F-decorated N vacancy close to the interface of Si$_2$N$_2$O on Si(001), 0.2 Å from interface 1 on the Si side by HSE06 (remark: one site in one model; not checked against measurements) => binding energy (positive if bound) relative to a free F atom (charge 0 before and after) 5.10 eV, binding energy (positive if bound) relative to a free F atom (charge -1 before and after) 4.01 eV, binding energy (positive if bound) relative to a free F atom (Fermi level at the CBM of Si) 4.74 eV